With HSE06+D3(BJ), we obtain for hexagonal VHfS$_{4}$ (space group P-6m2, #187) a formation energy of -1.30 eV per atom.

With LAK, we obtain for Sn4Se3S (space group Cm) (remark: doubtful: it includes the strain energy of another functional's geometry) a formation energy of -0.36 eV per atom.